Simulation summary

At the PBE0-D3(BJ)//ωB97X-D3(BJ) level, the gas-phase dissociative ionization e⁻ + HfCp2(OMe)2 → HfCp(OMe)2⁺ + Cp + 2 e⁻ (remark: not checked against measurements) shows a 0 K thermochemical threshold energy of 9.17 eV. At the harmonic transition-state theory on RPBE//rev-vdW-DF2 level, the reaction Ru(Me-amd)2(CO)2* + O* → Ru(CH3NC(CH2)NCH3)(Me-amd)(CO)2* + OH* on Ru(10-11) (Me-amd: N,N'-dimethylacetamidinate) (remark: the barrier may be too low, as DFT didn't follow the whole path) shows a common logarithm of the rate constant of the forward reaction in s⁻¹ per site, at 200 °C and unit coverages of 2.5, a common logarithm of the rate constant of the forward reaction in s⁻¹ per site, at 300 °C and unit coverages of 4.3, a common logarithm of the rate constant of the forward reaction in s⁻¹ per site, at 400 °C and unit coverages of 5.5 and a log10 of the reverse rate coefficient in s⁻¹ per surface site at 300 °C, for unit coverages of the reacting species of 9.2. At the TASK level, interstitial H near the interface of nitrided SiO2 on the polar faces of 4H-SiC (4.9 Å into the 4H-SiC from interface 1, the Si face, (0001), of 4H-SiC against nitrided SiO2, bonded to 1 C + 1 Si at charge +1, bonded to 4 Si at charge -1) (remark: one site in one model; its depth differs with its charge; the same calculation in HSE06 missed its lab check) shows a thermodynamic charge-state transition energy (+1/-1) measured from the valence band top of 4H-SiC of 1.46 eV. At the ωB97X-D3(BJ) level, gaseous SiCl2(NCO)⁺ (singlet, cation of: dichloro(isocyanato)silicon) shows a Si–Cl distance (center to ligand) of 1.945 Å, a Si–N interatomic distance of 1.605 Å, a ∠Cl–Si–Cl of 119 degrees, a smallest ∠(Cl–Si–N) of 120 degrees and a largest Cl–Si–N bond angle of 121 degrees. According to B3LYP-D4/C-PCM with no outer waters, aqueous-phase [Zn(C4H4O6)(OH)(H2O)3]− (distorted trigonal bipyramidal, singlet, ligand bound by 1 carboxyl O, protonated at alcohol O ×2; ligand, in any protonation state: L-tartrate) has a highest ν_harm of 3834 cm-1. At the optB88-vdW//rev-vdW-DF2 level, CH2CCHC* → CH2CCC* + H* on the Sc/Si-terminated ScSi(010) surface (lattice constants c < a < b) (remark: the same calculation in rev-vdW-DF2 missed its lab check) shows an intrinsic activation energy of the surface step, from the adsorbed reactant of 1.13 eV. At the r2SCAN on HSE06 geometries level, the H_{i}–O_{C} center in 4H-SiC (space group P63mc, no. 186) (4H polytype, charge 0, spin 1/2, on the quasi-cubic site of C, about C1 symmetry) (remark: this charge is never the stable one) shows a N↑ − N↓ summed over all C atoms of 0.18 electrons, a N↑ − N↓ summed over all H atoms of 0.08 electrons, a N↑ − N↓ summed over all O atoms of 0.06 electrons and a N↑ − N↓ summed over all Si atoms of 0.68 electrons. At the scalar-relativistic PBE0 level, an isolated system of one neutral oxygen atom and one neutral tin atom (lowest electronic state found, relative to the separate atoms) (remark: not checked against measurements) shows an interatomic potential at 1.1 Å of 37.79 eV, an interatomic potential at 1.2 Å of 20.22 eV, an interatomic potential at 1.3 Å of 9.057 eV, an interatomic potential at 1.4 Å of 2.215 eV, an interatomic potential at 1.5 Å of -1.799 eV and an interatomic potential at 1.6 Å of -3.995 eV. At the transition-state theory on r2SCAN+rVV10 level, MoO2Cl2 adsorbed on a full inhibitor layer of HCOOH (bound by HCOOH + OH* → CHO2* + H2O; 4.5 per nm²) on amorphous Al2O3 with 7.2 OH/nm² (1.11 nm² cell) (remark: not checked against measurements; one patch of a glass that a learned potential made; the slab has a lower form; with estimated vibrations) shows an activation energy for molecular desorption from the Arrhenius equation at 400 °C of 0.98 eV, a base-10 logarithm of the Arrhenius A factor for non-dissociative desorption in s⁻¹ at 400 °C of 17.9, a base-10 logarithm of the rate constant for desorption of the intact molecule in s⁻¹ at 250 °C of 8.4, a base-10 logarithm of the rate constant for desorption of the intact molecule in s⁻¹ at 400 °C of 10.5 and a base-10 logarithm of the rate constant for desorption of the intact molecule in s⁻¹ at 550 °C of 11.9. At the r²SCAN level, an O atom (bonded to 2 In and 1 Ga; to 3 In and 1 Ga without the defect; 2.72 Å from the defect) at an O vacancy holding one H (charge +1; as H on metal; the missing O was bonded to 1 In and 2 Ga; nearest metals Ga at 1.8 Å, In at 2.3 Å, Ga at 2.7 Å, In at 3.6 Å and In at 3.6 Å) in amorphous In-Ga-Zn oxide (In:Ga:Zn = 4:1:1) (remark: not checked against measurements; a learned potential made the glass; without the cell's charged background, about 0.2 eV higher per unit of positive charge; with the core hole its sign may differ) shows an initial-state chemical shift of the O 1s binding energy from its mean in the defect-free film of 0.15 eV and an initial-state O 1s core-level binding energy shift relative to the same atom in the defect-free structure of -0.06 eV. According to DD-PBE0, N on O's site in amorphous In-Zn oxide (In:Zn = 1:3) (at an O site originally bonded to Zn at 1.93 Å, Zn at 2.02 Å, Zn at 2.03 Å, In at 2.11 Å) (remark: a learned potential made the glass; not checked against measurements, and a related check on crystals missed; a single hole may be bound too weakly; one site in one model) has a donor ionization energy (+/0) of 0.92 eV, a (0/−) charge transition level below the CBM of 1.05 eV, a (+/0) charge transition level above the VBM of 1.85 eV and an acceptor ionization energy (0/−) of 1.73 eV. At the RPBE level, the Ni vacancy on the Al/Ni-terminated (211) surface of CsCl-type NiAl (ideal cut) (remark: the same calculation in r2SCAN missed its lab check on pure metals' adatoms) shows a migration energy along [01-1] of 1.44 eV and an E_f + E_m, diffusion ∥ [01-1], stoichiometric, 300 °C of 1.74 eV. According to BEEF-vdW on rev-vdW-DF2 geometries, an ordered monolayer of the sulfonic acid C8H18O3S (R-SO3H → RSO3* + ½ H2, R = octyl) on bare Mo(110) (4.09 molecules per nm², 2 per cell) (remark: not checked against measurements) has a per-molecule reaction energy ΔE_r (from the uncoated surface and gaseous reactant, ΔE_r < 0 favorable) of -2.68 eV and a work function of the bare surface of 4.79 eV. At the PW6B95-D3(BJ)//ωB97X-D3(BJ) level, the gas-phase formation of IrF5I and SiH2FI from IrF6 and SiH2I2 via ligand exchange (remark: not checked against measurements; one step's saddle wasn't found in DFT; strong spin-orbit coupling is left out) shows a transition-state enthalpy at 298 K (relative to the separated reactants, quartet path, step 2 of 2) of -51.3 kJ/mol. According to rev-vdW-DF2, the band of the rock of NH2 bonded to Si (one mode per cell) at the reacting site after the step NH3(g) → NH2* + H* (at the two atoms of one dimer (bare Si and bare Si)) on clean Si(001)-2×1 (2.4 nm² cell) (remark: the product may have lower forms) has a harmonic vibrational wavenumber ν̃ of 801 cm-1. At the ωB97M-V/SMD//B3LYP-D4 with no outer waters level, Fe(C3H7NO2)(OH)(H2O)4²⁺ (aq) (octahedral, sextet, ligand bound by 1 carboxyl O, protonated at amine N; ligand, in any protonation state: β-alaninate) shows a Fe partial atomic charge (IAO) of 1.91 e, an intrinsic atomic orbital charge on the β-alaninate ligand of 0.29 e, a mean q_IAO per H₂O ligand of 0.09 e, an OH ligand charge (IAO) of -0.57 e, an IAO partial charge of the most positively charged hydrogen atom of 0.444 e and a net spin population (α − β) on Fe of 4.32. At the one-shot HSE06 on r2SCAN+rVV10 orbitals and geometries level, a free-standing (011) film of 8 cation layers cut from polar orthorhombic (Pca21) Hf0.5Zr0.5O2 (polar axis c, Hf and Zr in alternate planes, with 1 × (OH⁻ added on the positive face and H⁺ added on the negative face) per 37 Å² cell) (remark: not checked against measurements; sensitive to the arrangement of H; the k-mesh can miss a band edge) shows an ionization energy at the positive polar face of 7.78 eV, an ionisation energy at the polarisation's negative face of 6.53 eV, an electron affinity χ of the positively poled surface of 2.62 eV, an electron affinity E_vac − E_C on the side with negative bound polarization charge of 1.37 eV and a calculated VBM–CBM gap (counting any surface states) of 5.16 eV. According to r2SCAN+rVV10, Mg and Si co-doped wurtzite AlN (16.7% and 16.7% of cation sites, respectively) ((0001) film at +3% biaxial strain, one quasi-random Al32Mg8Si8N48 cell) has a mean basal-plane Born effective charge of Al (⊥ c) of 2.57 e, a mean BEC of Al along c of 2.74 e, a mean basal-plane Born effective charge of Mg (⊥ c) of 1.83 e, a mean BEC of Mg along c of 2.02 e, a mean basal-plane Born effective charge of Si (⊥ c) of 3.10 e and a mean BEC of Si along c of 3.17 e. According to HSE06 on r2SCAN geometries, 3C-SiC (space group F-43m) doped with 1.5×10²¹ cm⁻³ Bi occupying 3.12% of the Si sites (periodic array of neutral dopants, at the undoped r2SCAN lattice, no spin-orbit coupling) (remark: this method missed its lab check) has a calculated change in E_g on adding as many electrons to the undoped host in jellium of -0.052 eV, an optical mass m_opt with the donors replaced by host atoms and jellium at the same free-electron count of 0.358 m_e and an intraband plasma frequency of the pure host at equal electron doping with a homogeneous neutralizing background of 2.41 eV. At the r2SCAN-D4//ωB97X-D3(BJ) level, the gas-phase electron-impact dissociative ionization e + ZnCl(O2CH) → ZnCl⁺ + O2CH + 2e (remark: not checked against measurements) shows a 0 K thermochemical threshold energy of 13.23 eV. At the r2SCAN+rVV10 level, Au2 cluster adsorbed on clean MgO(100) (lowest form found, unreacted with the surface) (remark: this method missed its lab check) shows an average adatom–adatom binding energy per atom of the cluster, isolated-adatom reference (positive = attractive) of 0.88 eV, a single-atom removal energy, referenced to an isolated adatom on the surface of 1.75 eV, an energy per metal atom referenced to the bulk phase of the metal of 1.60 eV and a cluster binding energy per atom with respect to atoms in vacuum (> 0 if bound) of 2.22 eV. At the PBE0-D3(BJ)/SMD//B3LYP-D4 level, Ti-N scission by OH⁻ at an oxidized Ti nitride surface (aqueous, cluster model Ti(OH)3-NHTi(OH)3) (3 further explicit waters, etchant at 1 mol/L, hydrolysis) (remark: this method missed its lab check; includes the metal's uptake of water; the metal may hold too few waters; forms with a further bridge, which can be much lower, were left out) shows a complexation free energy at 25 °C (reactant complex minus separated reactants) of -57.6 kJ mol⁻¹, a Gibbs energy of the transition state relative to the separated reactants (Ti-N breaks and H transfer, 25 °C) of -48.4 kJ/mol and a relative Gibbs energy of the post-reaction complex (25 °C, separated reactants as zero) of -105.4 kJ mol⁻¹. According to r2SCAN on HSE06 geometries, a C_{O} center in monoclinic ZrO2 (space group P21/c, no. 14) (charge +3, spin 1/2, on the O site with 3 Zr at a mean 2.09 Å, about C1 symmetry, nucleus: O with 1 C at 1.39 Å and 3 Zr at 2.21 to 2.65 Å, 1.39 Å from the atom with the most spin) (remark: in a test radical the isotropic part was over 25% off the all-electron value) has a Fermi contact hyperfine coupling a_iso of ¹⁷O of -19.2 MHz and an electron–nuclear dipolar coupling constant T for ¹⁷O (A∥ = A_iso + 2T) of -14.1 MHz. According to ωB97M-V//ωB97X-D3(BJ), the gas-phase dissociative electron attachment e⁻ + HfCpH → HfCp⁻ + H (remark: not checked against measurements; a ground state's spin is unsure; spin-contaminated; a structure keeps a stray imaginary mode) has a 0 K thermochemical threshold energy of 2.87 eV.